* InGa$_{2}$AlAs$_{4}$ in Cm, monoclinic, on the lattice of InGa2AlP4: HSE06 calculated band gap 1.7 eV
* CaNi$_{3}$Al$_{2}$ in P6/mmm, hexagonal: LDA formation energy from the elements -0.5 eV per atom
* WMo$_{2}$Se$_{2}$Te$_{4}$ in P-6m2, hexagonal, -4.5% biaxial strain in the (0001) plane: r2SCAN+rVV10 length of lattice vector a 3.296 Å, lattice parameter c 21.95 Å, ρ 8.398 g/cc, avg. NN distance r$_{NN}$ 2.633 Å, shortest W–neighbor distance in the first coordination shell 2.530 Å, maximum first-shell W–neighbour separation r$_{max}$ 2.530 Å
* FeSi-type RuGe, +2% uniaxial strain along [111]: PBEsol energy relative to the unstrained structure 5.046 meV per atom, uniaxial stress (tension positive) 5.715 GPa
* TiTaRuAl$_{5}$ in P4/mmm, tetragonal: r2SCAN mean atomic volume 15 Å^3/atom
* Mn$_{3}$FeAg$_{2}$Al$_{6}$ in I4mm, tetragonal: PBEsol DOS near E$_{F}$ (about ±0.4 eV) 0.622 states/eV per atom, spin polarization around the Fermi energy -45.21 %, Hill-averaged shear modulus G$_{H}$ 56.54 GPa, Hill-averaged Young's modulus 148.4 GPa, maximum zone-centre vibrational frequency of the computational cell 377.4 cm-1, maximum local spin moment 2.096 μ_B
* GaScIn$_{2}$N$_{4}$ in Cm, monoclinic, -1% biaxial strain in the (100) plane: HSE06 maximum first-shell N–neighbour separation r$_{max}$ 2.350 Å, out-of-plane strain normal to (100) 0.491 %
* WAg2Cu in Pmmm: r2SCAN+D3(BJ)-ATM DOS near E$_{F}$ (about ±0.2 eV) 0.521 states/eV per atom, average band velocity magnitude at E$_{F}$ 4.573 10⁵ m/s
* YCuIn in P6$_{3}$/mmc, hexagonal: vdW-DF-C09 mean atomic volume 21 Å^3/atom
* RbCaH2F in P4/mmm, +1.6% uniaxial strain along [100]: r2SCAN+D4 mean atomic volume 18 Å^3/atom
* Hg4Zn2S3Se3 in P3m1: revPBE0 calculated minimum vertical band gap 1.127 eV
* Sr$_{2}$Hf$_{3}$O$_{8}$ in C2/m, monoclinic: MACE-MPA-0 (machine-learned potential) mean atomic volume 15 Å^3/atom